DFT results

r2SCAN+rVV10//rev-vdW-DF2 predicts that CH3OH(ads) → CH3(ads) + OH(ads) on EtCp-precovered Mo(110) (2.3 (EtCp) per nm²) (slab cell with a surface area of 1.75 nm²) (remark: not checked against measurements) has a ΔE_r (each adsorbed species calculated separately) of -2.25 eV.